First-principles data

1. Sn_Cu at the θ-CuAl2(001) (Al-terminated)/bilayer-graphene coincidence interface, 1 solute per 1.08 nm², 3:20 surface-cell coincidence, twist 15°, graphene strain 3.5% and -0.4%: r2SCAN+rVV10 (remark: not checked against measurements; an idealized interface, with no sites tried inside the graphene) segregation energy at the most stable site, relative to a substitutional site in bulk CuAl2 (negative = favorable segregation) -1.16 eV
2. Zr-for-Cu substitution at the (101)[010] symmetric tilt grain boundary in the θ phase CuAl2, solute on the Cu site 1.4 Å away from the interface plane, boundary area of 0.92 nm² per solute atom: DFT-r2SCAN (remark: not checked against measurements; a lower structure of the clean boundary exists; a lower, rearranged form isn't counted; may depend strongly on the coverage) segregation energy E_seg (zero: solute substituting in bulk CuAl2, negative: bound) -1.22 eV